Simulation summary

We ran r2SCAN on Si at the [-111] Σ13 (431) symmetric tilt grain boundary in bcc W (solute swapped for a W atom 0.6 Å from the plane of the boundary, one per 1.02 nm² of boundary area) (remark: this method missed its lab check) and found that its energy of the segregated solute minus that of the solute on a substitutional site in bulk W is -1.21 eV.